DFT results

InGaZnO4 (amorphous), O atom (neighbours Zn at 1.90 Å (which has 4 O), Zn at 1.97 Å (5 O), In at 2.11 Å (6 O), Zn at 2.26 Å (5 O)), defect-free, melt-quenched sample 3, broadened by 1 eV, energy scale aligned to the experimental peak of ZnO
functional: LAK with a full core hole on r²SCAN geometries
remark: such values missed their lab check; a learned potential made the glass
onset of the O K-edge absorption (where the cross-section reaches 0.25 Mb): 531.78 eV
centroid of the O K-edge absorption (over 528 to 548 eV): 538.34 eV
peak energy of the O K-edge absorption (1st of 2 peaks): 533.6 eV
peak energy of the O K-edge absorption (2nd of 2 peaks): 537.3 eV

otherwise clean Al0.5Ga0.5As(110) surface, reaction CH3* + H* → CH4(g) (recombinative desorption) at two bonded surface atoms (Ga-CH3 and As-H), cell cross-section 1.36 nm² parallel to the surface
functional: rev-vdW-DF2//r²SCAN+rVV10
remark: r2SCAN+rVV10 missed its lab check on barriers; a higher saddle may lie on the way; one random arrangement of the alloy
activation barrier: 1.44 eV
reverse barrier (from the adsorbed products): 1.88 eV

W on B's site in free-standing monolayer h-BN
functional: HSE06
remark: depends on the cell's size; a lower bound, as the guest's own compounds aren't counted; not checked against measurements
formation energy when neutral (B-rich, with W from bcc W): 7.85 eV
formation energy when neutral (N-rich, with W from bcc W): 5.18 eV

bare (100)-oriented silicon surface with asymmetric dimers in a primitive (2×2) pattern, Pt atom (in C2H6Pt; bonded to 2 C, and to 2 Si of the surface) of reacted Pt(MeCp)Me3 (split into C8H13Pt (on Si) and CH3 (on Si)), adsorbed at a surface density of 0.85 × 10¹⁴ per cm²
functional: PBEsol ΔSCF on r²SCAN+rVV10 geometries
remark: not checked against measurements; other products may be lower; less sure for a transition metal in a compound
core-level Pt 4f7/2 binding-energy shift (relative to Pt bonded to 8 C in gaseous Pt(MeCp)Me3): -1.28 eV

first intermediate in the aqueous cleavage of the Si-Si bond of SiH(OH)-Si on an edge of a ten-atom cage cut from silicon and capped with H, as on a (100) face (a cluster model of silicon) by F⁻, 3 further explicit waters, etchant at 1 mol/L, associative path; at this point: adduct
functional: B3LYP-D4/C-PCM
Si-Si distance (bond to the leaving group): 2.481 Å
Si-F distance (new bond): 1.810 Å
angle between the new bond and the bond to the leaving group: 173 degrees

HfCp2Me2 adsorbed on amorphous SiO2 with 4.1 OH per nm², coverage 0.69 × 10¹⁴ cm⁻², molecular state
functional: rev-vdW-DF2//r²SCAN+rVV10
remark: the same calculation in r2SCAN+rVV10 missed its lab check; one small patch, and a learned potential made the glass; the surface is metastable, as it has a lower form
adsorption energy (negative if bound): -1.06 eV

the reaction 0.04255 W(s) + WO2Cl2(g) → 0.03191 W17O47(s) + 1/2 WOCl4(g)
functional: RPBE//rev-vdW-DF2
remark: this method missed its lab check, putting depositions too far uphill
electronic reaction energy: -0.14 eV
reaction free energy with each gas at 1 bar (200 °C): 0.43 eV
reaction free energy with each gas at 1 bar (300 °C): 0.54 eV
reaction free energy with each gas at 1 bar (400 °C): 0.65 eV

Ti (space group #194), tensile axis ∥ [0001], all other σ_ij = 0
functional: r2SCAN
remark: in r2SCAN the structure is unstable, or nearly so, even before it's strained
Young's modulus (at small strain): 157 GPa

Au at an Ta site in a-Ta36Si14N50, avg. over sites
functional: RPBE on r²SCAN geometries
remark: not checked against measurements; a learned potential made the glass; the glass settled further at some sites; only 1 site gave a value; sites were chosen for an easy hop of the host's atom
barrier to hop into a neighbouring Ta vacancy: 0.42 eV

amorphous indium zinc oxide with an atomic In:Zn ratio of 1:2, In atom (bonded to 6 O; 3.65 Å from the defect) at interstitial H (charge -1; as H on metal; nearest metals In at 1.9 Å, In at 1.9 Å, In at 3.1 Å, Zn at 3.1 Å and Zn at 3.2 Å)
functional: r2SCAN
remark: not checked against measurements; a learned potential made the glass; usually not the lowest form at this charge; without the cell's charged background, about 0.2 eV higher per unit of positive charge; with the core hole its sign may differ
initial-state In 1s binding-energy shift (relative to its element's mean in the defect-free film): -0.22 eV
initial-state In 1s binding-energy shift (relative to the same atom without the defect): -0.38 eV

one Ta atom on a free-standing 1H-MoS2 sheet with a MoS3 vacancy complex cut from the top side, three S neighbours of the missing Mo being absent, landing site when arriving from above
functional: r²SCAN+rVV10
remark: this method missed its lab check
height above the sheet's mid-plane: -0.18 Å

biaxially strained (+3.0%) clean Si(001)-(2×1), reaction Sb (second layer) + Si (top layer) → Sb (top layer) + Si (second layer) (direct exchange between the top two layers; the two bonded atoms swap places directly, with no adatom or vacancy to help), cell cross-section 2.51 nm² parallel to the surface
functional: RPBE//r²SCAN+rVV10
remark: not checked against measurements; a bare dimer is flat rather than buckled in some state; its electronic state is in doubt; on this stretched face a flat dimer may be lower
reaction energy: -0.81 eV

NiAl (space group #221), tensile axis ∥ [100], all other σ_ij = 0
functional: r2SCAN
transverse strain (perpendicular to the load and to [010], at 15% tensile strain): -5.5 %
transverse strain (perpendicular to the load and to [010], at 17.5% tensile strain): -6.3 %
transverse strain (perpendicular to the load and to [010], at 20% tensile strain): -7.1 %
transverse strain (perpendicular to the load and to [010], at 22.5% tensile strain): -7.9 %
transverse strain (perpendicular to the load and to [010], at 25% tensile strain): -8.5 %
transverse strain (perpendicular to the load and to [010], at 27.5% tensile strain): -9.1 %

isolated neutral Ca–Pb atom pair, pair energy minus the sum of the isolated-atom energies, lowest state found
functional: scalar-relativistic Hartree-Fock
remark: not checked against measurements
interaction energy (0.7 Å apart): 759.3 eV
interaction energy (0.8 Å apart): 464.8 eV
interaction energy (0.9 Å apart): 298.1 eV

stack of monoclinic HfO2(001) on amorphous SiO2, interface index 1
functional: HSE06
remark: one small model of the interface; this method missed its lab check
valence band offset (VBM of monoclinic HfO2 less that of amorphous SiO2): 0.54 eV
conduction band offset (CBM of amorphous SiO2 less that of monoclinic HfO2): 1.25 eV

SrTiO3 (perovskite, 8 f.u. cell, 1 Ga in place of Ti, 1 F in place of O), unstressed, most stable arrangement identified, Pm space group, pseudo-cubic notation with a ≤ b ≤ c
functional: r²SCAN+rVV10
remark: this method missed its lab check; the cell is polar, so this may be a frozen ferroelectric's response; its symmetry isn't settled; omits the quantum motion that keeps real SrTiO3 non-polar
soft-mode frequency along a: 87 cm-1
soft-mode frequency along b: 85 cm-1
soft-mode frequency along c: 119 cm-1
soft-mode share of the ionic permittivity along a: 0.76
soft-mode share of the ionic permittivity along b: 0.77
soft-mode share of the ionic permittivity along c: 0.59

thiophene adsorbed on fluorinated monoclinic HfO2(-111), with 18.3 F per nm², coverage 0.76 × 10¹⁴ cm⁻², molecular state
functional: rev-vdW-DF2//r²SCAN+rVV10
remark: not checked against measurements; the surface is metastable, as it has a lower form; a bond of the surface opens
adsorption energy (negative if bound): -0.47 eV

adsorbed CH3CHCH2 on β-phase Mo2N(001) with a mixed Mo–N termination
functional: detailed balance with unit sticking on optB88-vdW//rev-vdW-DF2
remark: the same calculation in rev-vdW-DF2 missed its lab check on binding energies
log10 of the desorption rate constant in s⁻¹ (200 °C): 3.1
log10 of the desorption rate constant in s⁻¹ (300 °C): 5.7
log10 of the desorption rate constant in s⁻¹ (400 °C): 7.6

reaction Ni(CH2CHCH2)Cp(g) + 2 SiH3N(CH3)2(g) → NiSi2(s) + CpH(g) + CH3CHCH2(g) + 2 HN(CH3)2(g) + H2(g)
functional: optB88-vdW//rev-vdW-DF2
remark: this method missed its lab check, putting depositions too far uphill
electronic reaction energy: -1.54 eV
reaction free energy with each gas at 1 bar (200 °C): -2.53 eV
reaction free energy with each gas at 1 bar (300 °C): -2.77 eV
reaction free energy with each gas at 1 bar (400 °C): -3.02 eV

the reaction AlH3Br* → AlH2Br* + H* on Mo(110)
functional: harmonic transition-state theory on RPBE//rev-vdW-DF2
remark: a bond is so stretched that an adsorbate may be little more than its pieces
log10 of the forward rate constant in s⁻¹ (200 °C): 12.4
log10 of the forward rate constant in s⁻¹ (300 °C): 12.5
log10 of the forward rate constant in s⁻¹ (400 °C): 12.6

NaCl-type AlN with zinc substituting for 2.08% of the cations and oxygen for 2.08% of the anions, fully relaxed Al47ZnN47O supercell, one special quasi-random structure
functional: r²SCAN+rVV10
remark: this method missed its lab check
energy relative to the wurtzite phase: 309.9 meV per formula unit

reaction AlH(CH3CH(CH3)O)* → AlH* + CH3CH(CH3)O* on Al-terminated γ-TiAl(110)
functional: rev-vdW-DF2
remark: this method missed its lab check
activation barrier from the adsorbed reactant: 0.52 eV

aqueous conversion of [Ti(C6H4O2)2(H2O)2] (octahedral, singlet, ligand bound by 4 phenolic O) to [Ti(C6H4O2)(C6H5O2)(OH)(H2O)] (octahedral, singlet, ligand bound by 3 phenolic O and 1 phenolic OH, protonated at coordinated phenolic O), balanced by liquid water; ligand, in any protonation state: catecholate
functional: ωB97M-V/SMD//B3LYP-D4 with 12 explicit outer waters and a learned potential's vibrations
remark: not checked against measurements; unsure by about 10 kJ/mol
standard Gibbs energy change at 25 °C: 20.0 kJ/mol

substrate-free Hf0.5Zr0.5O2 film 6 cation layers thick, cut parallel to the (110) plane of the tetragonal P42/nmc crystal, top and bottom each with 1 extra O as peroxide per 26 Å² cell, alternating atomic layers of Hf and Zr, (hkl) in the 3.6 × 3.6 × 5.2 Å setting
functional: r²SCAN+rVV10
remark: not checked against measurements; it may have no barrier to the lower form; only metastable
effective coordination number in cation layer 1 (counted from the face with the higher vacuum level): 5.9
effective coordination number in cation layer 2 (counted from the face with the higher vacuum level): 6.5
effective coordination number in cation layer 3 (counted from the face with the higher vacuum level): 6.6
effective coordination number in cation layer 4 (counted from the face with the higher vacuum level): 6.5
effective coordination number in cation layer 5 (counted from the face with the higher vacuum level): 6.5
effective coordination number in cation layer 6 (counted from the face with the higher vacuum level): 6.0